DFT results

We ran HSE12s on CaScPt2Ga2 (P-3m1) and found that its electronic density of states near the Fermi level (within about 0.2 eV) is 0.451 states/eV per atom.

We ran AM05 on a neutral Ga vacancy in Mo6PtGa (Pm-3) (32-atom cell, from the pure elements) (remark: doubtful: it includes the strain energy of another functional's geometry) and found that its formation enthalpy is 4.08 eV.

We ran r²SCAN on Y2Pt3AuAl4 (P-4m2) and found that its unit cell dimension a is 4.229 angstrom and its c-axis lattice parameter is 10.40 angstrom.

When Ba2MgAu3Zn4 (P-4m2) is calculated with EV93, the electronic density of states near the Fermi level (within about 0.4 eV) is 0.535 states/eV per atom.

We ran r²SCAN on a (101) slab of Fe2Ir3Zn (P4/mmm) (slab thickness = 5.2 Å) (remark: doubtful) and found that its work function φ is 4.68 eV.

We ran mBEEF on the (100) surface of ZrMnPt2 (I4/mmm) (6.0 Å film) and found that its work function φ is 4.22 eV.

We ran MACE-MPA-0 (machine-learned potential) on the point defect V_Rb (q = 0) (5-fold site) in RbSO2H (C2/m) (40-atom cell, μi = μi(pure element)) and found that its formation enthalpy is 3.34 eV.

We ran PET-OMat-S (machine-learned potential) on Ba4Sr8MgIn3 (I4mm) and found that its formation energy is -0.18 eV per atom.

We ran r²SCAN on a (001) slab of BaPt4In6 (I-42m) (slab thickness = 10.0 Å) and found that its E_surf is 1.04 J/m2.

We ran r²SCAN on KHI2 (I4/mcm) (remark: doubtful: two programs disagree under PBEsol) and found that its effective mass of electrons is 0.77 mₑ.

We ran r²SCAN on a sheet of InSb3S6 (Cmc21) (1 layer) (remark: doubtful: it includes the strain energy of another functional's geometry) and found that its formation energy is -0.30 eV per atom.

When the (11-20) surface of InAl3As4 (P3m1) (8.2 Å film) is calculated with PBEsol, the electron affinity (EA) is 3.85 eV.

When Sc substituting for Ti in TiTaCr4 (F-43m) (1 in 4) is calculated with r²SCAN+rVV10, the electronic density of states near the Fermi level (within about 0.4 eV) is 0.582 states/eV per atom.

We ran MS1 on a freestanding sheet of YInI6 (C2) (1-layer) and found that its ionisation energy is 6.74 eV.

When a (100) slab of TiW8 (I4/mmm) (slab thickness = 9.5 Å) is calculated with r²SCAN, the electronic density of states near the Fermi level (within about 0.2 eV) is 0.658 states/eV per atom.

We ran WC on a (0001) slab of Ag3Sn (P63/mmc) (slab thickness = 4.7 Å) (remark: doubtful: the k-mesh, or the interpolation on it, may be too coarse) and found that its electronic density of states near the Fermi level (within about 0.2 eV) is 0.453 states/eV per atom.